DFT results

- rhombohedral MoCrB4 [R3m]: DFT (r2SCAN) logarithmic average phonon frequency ω_log in r2SCAN 38.4 meV, intrinsic London penetration depth calculated with r²SCAN 44 nm, intrinsic coherence length ξ_0 from r²SCAN 4126 nm, λ⟨ω²⟩ (r2SCAN) 774 meV²
- tetragonal Nb2Si [I4/mcm]: DFT (r2SCAN) logarithmic average phonon frequency ω_log in r2SCAN 18.1 meV, intrinsic London penetration depth calculated with r²SCAN 71 nm, intrinsic coherence length ξ_0 from r²SCAN 1041 nm, λ⟨ω²⟩ (r2SCAN) 189 meV²
- Ru7B3 [P63mc]: DFT (r2SCAN) logarithmic average phonon frequency ω_log in r2SCAN 19.4 meV, intrinsic London penetration depth calculated with r²SCAN 101 nm, intrinsic coherence length ξ_0 from r²SCAN 10 nm, spread of SC gap Δ(k) over the FS, r2SCAN 13 %, λ⟨ω²⟩ (r2SCAN) 595 meV²
- tetragonal Cr5B3 [I4/mcm]: DFT (r2SCAN) logarithmic average phonon frequency ω_log in r2SCAN 33.9 meV, intrinsic London penetration depth calculated with r²SCAN 54 nm, intrinsic coherence length ξ_0 from r²SCAN 67 nm, spread of SC gap Δ(k) over the FS, r2SCAN 23 %, λ⟨ω²⟩ (r2SCAN) 824 meV²